At the r2SCAN+rVV10 level, Cr5B3(001) [I4/mcm] on an InI(010) [Cmcm] substrate (remark: this method failed a lab check: work of separation) shows an interface separation energy of 1.78 J/m².
At the r2SCAN+rVV10 level, GaN(110) [F-43m] on a MgF2(100) [P42/mnm] substrate shows an interface separation energy of 2.39 J/m², a shortest nearest-neighbour distance across the interface of 1.94 Å and an interfacial dipole of -0.88 eV.
At the r2SCAN+rVV10 level, Ti2GaC(0001) [P63/mmc] on a Cu3NbSe4(110) [P-43m] substrate (remark: this method failed a lab check: work of separation) shows an interface separation energy of 2.92 J/m².
At the r2SCAN+rVV10 level, Mo(110) on Nb2O5(100) (B-type pentoxide structure) shows a vertical distance across the interface of 1.39 Å.
According to r2SCAN+rVV10, Cu(100) [Fm-3m] on a GeAsSe(001) [Pnna] substrate (remark: this method failed a lab check: work of separation) has an interface separation energy of 1.02 J/m².
At the r2SCAN+rVV10 with HSE06 band edges level, a film of CaNb2O6(100) [Pbcn] on Ba5Nb4O15(0001) [P-3m1] shows a hole barrier from the film into the substrate of 0.32 eV and an electron barrier from the substrate into the film of 1.50 eV.
At the r2SCAN+rVV10 level, Ag(111) deposited on Ti2N(110) shows a work of interfacial separation per unit area of 2.38 J/m², a W_adh (upper limit 2 × metal surface energy) of 2.38 J/m², a contact angle (CA) of 23 ° and a vertical distance across the interface of 1.88 Å.
According to r2SCAN+rVV10, Rh(110) [Fm-3m] on a RbNdSe2(0001) [R-3m] substrate has a shortest nearest-neighbour distance across the interface of 3.09 Å and an interfacial dipole of 2.50 eV.
According to r2SCAN+rVV10 with HSE06 band edges, a film of Lu2O3(110) [Ia-3] on Gd2O3(110) [Ia-3] (remark: 4f levels left out) has a hole barrier from the film into the substrate of -0.01 eV and an electron barrier from the substrate into the film of 0.31 eV.
According to r2SCAN+rVV10 with HSE06 band edges, Hf2Si(101) [I4/mcm] on top of HfO2(001) [P42/nmc] (remark: this method failed a lab check: a barrier's change between two metals on one substrate) has a Schottky barrier Φn of 1.66 eV and a Schottky barrier Φp of 4.64 eV.
According to r2SCAN+rVV10, P63/mmc NiAs(10-10) on Pbca HfO2(011) has a shortest nearest-neighbour distance across the interface of 1.86 Å and an interfacial dipole of 0.96 eV.
At the r2SCAN level, IrGe on 3C-SiC(001) shows an interface energy per unit area of 0.88 J/m².